Simulation summary

We ran r²SCAN+rVV10 on the reaction Ru(tmm)(CO)3 → C7H5O3Ru* + H* (by C-H scission; Ru(tmm)(CO)3 = tricarbonyl(trimethylenemethane)ruthenium) at a full inhibitor layer of 2,2,6,6-tetramethyl-3,5-heptanedione (enol) (bound by Hthd → C11H19O2* + ½ H2; 1.9 per nm²) on bare Ru(0001) surface (A = 1.57 nm² per cell) (remark: not checked against measurements; an unconfirmed saddle; the inhibitors move aside, over an unknown barrier; the top may be a constrained point on the way into the layer) and found that its apparent barrier (transition state vs. separated reactants) is 1.65 eV, its transition-state energy relative to the adsorbed state is 2.25 eV and its shift of the transition-state energy by the inhibitor, inhibited less uninhibited surface, each at its best site is 5.28 eV.
We ran r²SCAN+rVV10 on the reaction Ru(EtCp)2 → C14H17Ru* + H* (by C-H scission; Ru(EtCp)2 = bis(ethylcyclopentadienyl)ruthenium) at a full inhibitor layer of acetic acid (bound by AcOH + OH* → C2H3O2* + H2O; 5.7 per nm²) on wurtzite-type CoO(0001) surface with a bridging OH coverage of 5.7 nm⁻² (model of the native oxide of Co) (A = 1.40 nm² per cell) (remark: not checked against measurements; a higher saddle may lie on the way) and found that its apparent barrier (transition state vs. separated reactants) is 1.93 eV, its transition-state energy relative to the adsorbed state is 2.58 eV and its shift of the transition-state energy by the inhibitor, inhibited less uninhibited surface, each at its best site is 1.83 eV.
When the reaction O-H* + Ru(EtCp)2 → O-Ru(EtCp)* + EtCpH (Ru(EtCp)2 = bis(ethylcyclopentadienyl)ruthenium) at a full inhibitor layer of (dimethylamino)trimethylsilane (bound by SiMe3(NMe2) + H* → SiC3H9* + C2H7N; 2.8 per nm²) on OH-terminated amorphous SiO2 (4.1 OH nm⁻²) (A = 1.45 nm² per cell) is calculated with optB88-vdW//r²SCAN+rVV10 (remark: not checked against measurements; a higher saddle may lie on the way; an unconfirmed saddle; one patch of a glass that a learned potential made; the slab has a lower form), the apparent barrier (transition state vs. separated reactants) is 3.20 eV and the transition-state energy relative to the adsorbed state is 4.07 eV.
We ran ωB97M-V//r²SCAN+rVV10 on the reaction O-H* + MoOCl4 → O-MoOCl3* + HCl on hydroxylated ZrO2(-111) in the monoclinic phase, with 4.5 bridging OH/nm² (A = 1.33 nm² per cell) (remark: r2SCAN+rVV10 missed its lab check on barriers; a lower path may exist) and found that its apparent barrier (transition state vs. separated reactants) is -2.04 eV.
When the reaction Si-N + H2 → Si-H + H-N of one molecule with one Si-N bond in amorphous hydrogenated silicon carbonitride (a-SiCN:H) containing 39 at.% hydrogen (Si36N22C28H54 model) (single site selected for low TS energy: bond length 1.75 Å, attacked Si bound to 2 N and 2 C, leaving N bound to 1 H and 2 Si at 108° and 115° to the breaking bond) is calculated with rev-vdW-DF2 on r²SCAN+rVV10 geometries (remark: barely checked against measurements; the glass is a bond-switching model; probably about 0.2 eV too low, to judge by coupled cluster on molecules; the highest of 2 saddles; the attacked bond doesn't fully break), the reaction barrier measured from the free molecule and the empty glass is 1.54 eV and the reaction barrier measured from the molecule's most stable state beside the bond is 1.66 eV.
When the reaction Mo(CO)6 → Mo(CO)5* + CO at a full inhibitor layer of 2,2,6,6-tetramethyl-3,5-heptanedione (enol) (bound by Hthd + NH2* → C11H19O2* + NH3; 1.7 per nm²), less one molecule per cell, on a-Si3N4 slab terminated by NH2 (4.3 nm⁻²) and NH (4.3 nm⁻²) (A = 1.16 nm² per cell) is calculated with HSE06-D3(BJ)//r²SCAN+rVV10 (remark: not checked against measurements; its edge-sharing tetrahedra may be unusually reactive; one patch of a glass that a learned potential made; the reference layer relaxed to a lower form; the slab has a lower form), the apparent barrier (transition state vs. separated reactants) is 0.48 eV, the transition-state energy relative to the adsorbed state is 1.23 eV, the shift of the transition-state energy by the inhibitor, inhibited less uninhibited surface, each at its best site is -0.01 eV, the reaction energy before product desorption, relative to the separated reactants is 0.08 eV and the ΔE, separated reactants → separated products is 0.21 eV.
When the reaction Mo(cht)(CO)3 → Mo(cht)(CO)3* (between the inhibitors; Mo(cht)(CO)3 = tricarbonyl(cycloheptatriene)molybdenum) at a full inhibitor layer of 3-hexyne (bound by hexyne → C6H9* + ½ H2; 3.4 per nm²), less one molecule per cell, on bare W(110) surface (A = 1.48 nm² per cell) is calculated with r²SCAN+rVV10 (remark: not checked against measurements; the top may be a constrained point on the way into the layer), the apparent barrier (transition state vs. separated reactants) is -0.36 eV and the transition-state energy relative to the adsorbed state is 0.41 eV.
We ran optB88-vdW//r²SCAN+rVV10 on the reaction RuO4 → RuO3* + O* at a full inhibitor layer of butanoic acid (bound by nPrCOOH → C4H7O2* + ½ H2; 6.1 per nm²), less one molecule per cell, on bare Cu(111) surface (A = 1.48 nm² per cell) (remark: not checked against measurements; the inhibitors move aside, over an unknown barrier; the top may be a constrained point on the way into the layer) and found that its apparent barrier (transition state vs. separated reactants) is -0.60 eV and its shift of the transition-state energy by the inhibitor, inhibited less uninhibited surface, each at its best site is 1.29 eV.
We ran optB88-vdW//r²SCAN+rVV10 on the reaction O-H* + HfCp2Cl2 → O-Hf(C5H5)Cl2* + CpH (HfCp2Cl2 = dichlorobis(cyclopentadienyl)hafnium) at a full inhibitor layer of aniline (bound by aniline + OH* → C6H6N* + H2O; 4.2 per nm²), less one molecule per cell, on OH-terminated amorphous HfO2 (6.7 OH nm⁻²) (A = 1.19 nm² per cell) (remark: not checked against measurements; from a constrained structure, not a true saddle; one patch of a glass that a learned potential made) and found that its apparent barrier (transition state vs. separated reactants) is 1.26 eV, its transition-state energy relative to the adsorbed state is 2.37 eV and its shift of the transition-state energy by the inhibitor, inhibited less uninhibited surface, each at its best site is 1.99 eV.
When the reaction Si-O + H2O → Si-OH + H-O of one molecule with one Si-O bond in vitreous ZrSiO4 (one typical scissile bond of 1.58 Å, first coordination shell of the attacked Si: 4 O, of the leaving O: 1 Si and 1 Zr subtending 140°) is calculated with r²SCAN on r²SCAN+rVV10 geometries (remark: barely checked against measurements; a learned potential made the glass; other bonds change too; probably about 0.2 eV too low, to judge by coupled cluster on molecules; the search is unsure in glasses with a metal; the attacked bond doesn't fully break), the reaction barrier measured from the free molecule and the empty glass is 1.32 eV.
When the reaction [C4H7O2]* + Mo(CO)6 → [C4H7O2]Mo(CO)5* + CO at a full inhibitor layer of butanoic acid (bound by nPrCOOH + OH* → C4H7O2* + H2O; 4.5 per nm²) on OH-terminated amorphous Al2O3 (7.2 OH nm⁻²) (A = 1.11 nm² per cell) is calculated with ωB97M-V//r²SCAN+rVV10 (remark: not checked against measurements; one patch of a glass that a learned potential made; the slab has a lower form), the apparent barrier (transition state vs. separated reactants) is 1.00 eV, the transition-state energy relative to the adsorbed state is 1.54 eV, the reaction energy before product desorption, relative to the separated reactants is 0.68 eV and the ΔE, separated reactants → separated products is 0.76 eV.
When the reaction C4H9S* + H2O → BuSH + OH* at a full inhibitor layer of butanethiol (bound by BuSH → C4H9S* + ½ H2; 6.1 per nm²) on bare Co(0001) surface (A = 1.47 nm² per cell) is calculated with RPBE//r²SCAN+rVV10 (remark: r2SCAN+rVV10 missed its lab check on layers' densities and losses; a higher saddle may lie on the way), the apparent barrier (transition state vs. separated reactants) is 2.04 eV and the highest barrier measured from an on-path minimum is 0.77 eV.
We ran PBE0-D3(BJ) on r²SCAN+rVV10 geometries on the reaction B-C + NH3 → B-NH2 + H-C of one molecule with one B-C bond in H-containing amorphous SiBCN (8 at.% H, simulated as Si28B24N54C8H10) (at one 1.57 Å bond taken as typical, where the attacked boron bonds to 2 N and 1 C and the departing carbon to 2 B and 2 Si, making angles of 108°, 113° and 114° with the bond) (remark: barely checked against measurements; the glass is a bond-switching model; this glass's gap and easiest reactions may be those of defects; probably about 0.2 eV too low, to judge by coupled cluster on molecules) and found that its reaction barrier measured from the free molecule and the empty glass is 1.60 eV and its reaction barrier measured from the molecule's most stable state beside the bond is 2.15 eV.
We ran rev-vdW-DF2 on r²SCAN+rVV10 geometries on the reaction Si-CH3 + HCl → Si-Cl + CH4 of one molecule with one Si-CH3 bond in hydrogenated amorphous SiC with 42 atomic percent hydrogen (simulated as Si40C44H60) (one representative site: d(Si–C) = 1.89 Å, attacked Si neighbors 4 C, leaving C neighbors 3 H + 1 Si, ∠Si–C–X = 111°, 111°, 112° from this bond) (remark: barely checked against measurements; the glass is a bond-switching model; probably about 0.2 eV too low, to judge by coupled cluster on molecules) and found that its reaction barrier measured from the free molecule and the empty glass is 1.43 eV and its reaction barrier measured from the molecule's most stable state beside the bond is 0.66 eV.
When the reaction Si-CH3 + HBr → Si-Br + CH4 of one molecule with one Si-CH3 bond in organosilicate glass (SiCOH) with two methyl groups to three Si (modelled as Si27C18O45H54) (lowest found in a search over such bonds) is calculated with r²SCAN on r²SCAN+rVV10 geometries (remark: barely checked against measurements; the glass is a bond-switching model; probably about 0.2 eV too low, to judge by coupled cluster on molecules), the reaction barrier measured from the free molecule and the empty glass is 1.47 eV.
We ran rev-vdW-DF2//r²SCAN+rVV10 on the reaction [C5H4N]* + Ru(EtCp)(dmpd) → dmpd* + [C5H4N]Ru(EtCp)* (Ru(EtCp)(dmpd) = (2,4-dimethylpentadienyl)(ethylcyclopentadienyl)ruthenium) at a full inhibitor layer of pyridine (bound by pyridine → C5H4N* + ½ H2; 4.5 per nm²), less one molecule per cell, on clean TiN (100) facet (A = 1.78 nm² per cell) (remark: not checked against measurements; a structure isn't fully relaxed; from a constrained structure, not a true saddle) and found that its apparent barrier (transition state vs. separated reactants) is 6.32 eV.
When the reaction O-H* + MoO2Cl2 → O-MoO2Cl* + HCl at a full inhibitor layer of ethanol (bound by EtOH + OH* → C2H5O* + H2O; 4.7 per nm²), less one molecule per cell, on amorphous Ta2O5 with 4.7 OH per nm² (1.27 nm² cell) is calculated with ωB97M-V//r²SCAN+rVV10 (remark: not checked against measurements; from a constrained structure, not a true saddle; one patch of a glass that a learned potential made; the products lie above the transition state; the slab has a lower form), the apparent barrier (transition state vs. separated reactants) is -0.59 eV and the shift of the transition-state energy by the inhibitor, inhibited less uninhibited surface, each at its best site is 0.52 eV.